r2SCAN with semicore states run on amorphous indium gallium zinc oxide with an atomic ratio of In:Ga:Zn = 1:4:1, Ga atom (bonded to 4 O at 1.82 to 1.88 Å) (the 3rd highest in coupling of 3 such), defect-free, quenched sample 6 (remark: such values missed their lab check; a learned potential made the glass) finished: quadrupole coupling C_Q of ⁷¹Ga = -14.3 MHz